{"compound": "(110) AlSrB3O7 surface", "space_group": "No. 67", "system": "top layer half a layer of BO, then O", "method": "DFT-r2SCAN", "perpendicular relaxation of the outermost boron atoms away from the slab's central plane [angstrom]": -0.13, "perpendicular relaxation of the outermost oxygen atoms away from the slab's central plane [angstrom]": -0.82}
{"compound": "(10-11) GaSr6N5 surface", "space_group": "No. 193", "system": "top layer half a layer of GaN, then Sr", "method": "DFT-r2SCAN", "E − E_VBM of occupied surface states [eV]": 0.19, "directionally averaged tensile surface stress [N/m]": 0.1}
{"compound": "Nb2P4O15", "space_group": "P21", "method": "DFT-r2SCAN", "energy above the convex hull [meV atom⁻¹]": 15, "cohesive energy [eV atom⁻¹]": 5.79, "ρ [g/cc]": 3.09}
{"compound": "beta-germanium(IV) nitride", "space_group": "No. 176", "system": "Al substituting for Ge, Δμ from equilibrium with the host's decomposition products", "method": "r2SCAN with HSE06 band edges", "remark": "further charges may be stable", "E_form at the VBM (q = 0) [eV]": 1.46, "E_form at the VBM (q = -1) [eV]": 2.41}